Calculated properties

[r2SCAN] 4H-SiC (P63mc), N on C's site next to P on Si's site, 4H polytype, charge 0, Cs symmetry, atom: the defect's P, with 3 C and 3 Si as neighbours: largest principal self-force constant with all other atoms frozen = 33.6 eV/Å², on-site IFC (intermediate axis, other atoms fixed) = 33.3 eV/Å², minimum principal value of the onsite force-constant tensor Φii (all other atoms clamped) = 10.6 eV/Å²
[r2SCAN] cubic gallium arsenide, Si_{As}–O_{As}, charge 0, Cs symmetry, atom: the defect's O, with 3 Ga as neighbours: largest principal self-force constant with all other atoms frozen = 8.44 eV/Å², on-site IFC (intermediate axis, other atoms fixed) = 8.27 eV/Å², minimum principal value of the onsite force-constant tensor Φii (all other atoms clamped) = 3.71 eV/Å²
[r2SCAN] wurtzite aluminum nitride, Si_{Al}–Si_{Al}, charge 0, C1 but nearly Cs symmetry, atom: the defect's Si with the longer distance to its nearest N, with 3 N and 2 Al as neighbours: largest principal self-force constant with all other atoms frozen = 31.6 eV/Å², on-site IFC (intermediate axis, other atoms fixed) = 29.6 eV/Å², minimum principal value of the onsite force-constant tensor Φii (all other atoms clamped) = 18.6 eV/Å²
[r2SCAN] sphalerite zinc telluride, Al_{Zn}–Al_{Zn}, charge 0, Cs symmetry, atom: the other of the defect's two Al, with 1 Al and 3 Te as neighbours: largest principal self-force constant with all other atoms frozen = 10.1 eV/Å², on-site IFC (intermediate axis, other atoms fixed) = 7.84 eV/Å², minimum principal value of the onsite force-constant tensor Φii (all other atoms clamped) = 2.96 eV/Å²
[r2SCAN] wurtzite ZnO (P63mc), N on O's site next to Na on Zn's site, charge -1, C3v symmetry, atom: the defect's N, with 3 Zn and 1 Na as neighbours: largest principal self-force constant with all other atoms frozen = 17.7 eV/Å², on-site IFC (intermediate axis, other atoms fixed) = 17.6 eV/Å², minimum principal value of the onsite force-constant tensor Φii (all other atoms clamped) = 7.59 eV/Å²
[r2SCAN] tetragonal germania, Vac_{O}–N_{O}, charge +4, C1 but nearly Cs symmetry, atom: the defect's N, with 1 O and 2 Ge as neighbours: largest principal self-force constant with all other atoms frozen = 47.0 eV/Å², on-site IFC (intermediate axis, other atoms fixed) = 41.5 eV/Å², minimum principal value of the onsite force-constant tensor Φii (all other atoms clamped) = 2.40 eV/Å²
[r2SCAN] cubic yttria, H_{i}–Si_{Y}, charge 0, C3 symmetry, atom: the defect's H, with 1 Si as neighbours (remark: the structure may be metastable in r2SCAN): largest principal self-force constant with all other atoms frozen = 19.7 eV/Å², on-site IFC (intermediate axis, other atoms fixed) = 2.98 eV/Å², minimum principal value of the onsite force-constant tensor Φii (all other atoms clamped) = 2.94 eV/Å², harmonic zero-point energy difference (H minus D) = 73 meV
[r2SCAN] β-Ga2O3 (C2/m), interstitial O next to interstitial O, charge 0, at a 3-fold site of O, C1 but nearly Cs symmetry, atom: the other of the defect's two O, with 1 O and 1 Ga as neighbours: largest principal self-force constant with all other atoms frozen = 28.5 eV/Å², on-site IFC (intermediate axis, other atoms fixed) = 13.4 eV/Å², minimum principal value of the onsite force-constant tensor Φii (all other atoms clamped) = 2.49 eV/Å²
[r2SCAN] hexagonal lanthana (P-3m1), N_{O}–Hf_{La}, charge -2, at a 4-fold site of O, C1 but nearly Cs symmetry, atom: the defect's N, with 1 Hf, 3 La and 1 O as neighbours: largest principal self-force constant with all other atoms frozen = 21.5 eV/Å², on-site IFC (intermediate axis, other atoms fixed) = 8.26 eV/Å², minimum principal value of the onsite force-constant tensor Φii (all other atoms clamped) = 5.08 eV/Å²
[r2SCAN] molybdenite (molybdenum disulphide) (P63/mmc), O_{S}–F_{S}, 2H polytype, at the measured lattice, charge 0, Cs symmetry, atom: the defect's O, with 3 Mo and 1 F as neighbours: largest principal self-force constant with all other atoms frozen = 14.5 eV/Å², on-site IFC (intermediate axis, other atoms fixed) = 14.0 eV/Å², minimum principal value of the onsite force-constant tensor Φii (all other atoms clamped) = 13.8 eV/Å²
[r2SCAN] baddeleyite (zirconium dioxide), Y_{Zr}–C_{O}, charge 0, at a 3-fold site of O, C1 symmetry, atom: the defect's C, with 1 O and 2 Zr as neighbours: largest principal self-force constant with all other atoms frozen = 27.2 eV/Å², on-site IFC (intermediate axis, other atoms fixed) = 13.8 eV/Å², minimum principal value of the onsite force-constant tensor Φii (all other atoms clamped) = 5.71 eV/Å²
[r2SCAN] wurtzite GaN (P63mc), B on Ga's site next to S on N's site, charge +1, Cs symmetry, atom: the defect's B, with 3 N and 1 S as neighbours: largest principal self-force constant with all other atoms frozen = 20.0 eV/Å², on-site IFC (intermediate axis, other atoms fixed) = 18.7 eV/Å², minimum principal value of the onsite force-constant tensor Φii (all other atoms clamped) = 13.5 eV/Å²
[r2SCAN] rhombohedral LAO (R-3c), N_{O}–N_{O}, charge +3, C1 symmetry, atom: one of the defect's two N, with 1 N, 1 Al and 2 La as neighbours: largest principal self-force constant with all other atoms frozen = 93.8 eV/Å², on-site IFC (intermediate axis, other atoms fixed) = 8.54 eV/Å², minimum principal value of the onsite force-constant tensor Φii (all other atoms clamped) = 4.75 eV/Å²
[r2SCAN] HfO2 (Pca21), N on O's site next to Ti on Hf's site, charge +1, at a 3-fold site of O, C1 symmetry, atom: the defect's N, with 1 O, 1 Ti and 2 Hf as neighbours: largest principal self-force constant with all other atoms frozen = 23.6 eV/Å², on-site IFC (intermediate axis, other atoms fixed) = 15.2 eV/Å², minimum principal value of the onsite force-constant tensor Φii (all other atoms clamped) = 9.48 eV/Å²
[r2SCAN] zinc-blende indium phosphide (F-43m), Si_{In}–C_{P}, charge 0, C3v symmetry, atom: the defect's C, with 1 Si and 3 In as neighbours (remark: further local modes may be missing): largest principal self-force constant with all other atoms frozen = 16.0 eV/Å², on-site IFC (intermediate axis, other atoms fixed) = 9.25 eV/Å², minimum principal value of the onsite force-constant tensor Φii (all other atoms clamped) = 9.23 eV/Å²
[r2SCAN] diamond cubic Si (Fd-3m), Al on Si's site next to interstitial Ni, charge -1, Cs symmetry, atom: the defect's Al, with 4 Si and 1 Ni as neighbours: largest principal self-force constant with all other atoms frozen = 16.6 eV/Å², on-site IFC (intermediate axis, other atoms fixed) = 10.5 eV/Å², minimum principal value of the onsite force-constant tensor Φii (all other atoms clamped) = 7.40 eV/Å²